First-principles data

With PET-MAD-S 1.6 (machine-learned potential), we obtain for the silver silicide Ag5Si (No. 38) a B0 of 92 GPa.
Calculations on Cd2Zn2STe3 (R3m) with DFT-PBEsol yield a B0 of 47 GPa.
Calculations on Hg6S3Se2Te (No. 160) with Stillinger-Weber (force field) yield a B0 of 56 GPa.
Calculations on ZrSHCl (No. 160) with rVV10 yield a B0 of 47 GPa.